Simulation summary

[PBEsol ΔSCF on r2SCAN+rVV10 geometries] a-HfO₂ functionalized with OH at 6.7 groups/nm², surface Hf atom (bonded to 6 O, and to O of the adsorbate; 3.3 Å below the adsorbate-free surface's top heavy atom) beside intact adsorbed Co(CO)3(NO), at a coverage of 0.84/nm² (remark: its lab check passed, but had no case like this; one small patch, and a learned potential made the glass; less sure, as electrons probably drifted into a level that the hole pulls down; less sure for a transition metal in a compound): ΔBE(Hf 4f7/2) vs. the substrate peak = 0.34 eV